Computed values

Interstitial H in 4H-SiC (P63mc) (4H polytype, charge 0, spin 1/2, about C3v symmetry, nucleus: C with 4 Si at 1.88 to 1.89 Å, 3.83 Å from the atom with the most spin, mean of 3 alike) was studied in PBEsol on HSE06 geometries (remark: this charge is never the stable one), where its isotropic ¹³C hyperfine coupling a equals 17.6 MHz, its axial ¹³C hyperfine coupling b (A∥ = a + 2b) equals 1.83 MHz and its net spin on the atom (in its Voronoi cell) equals 0.019 electrons.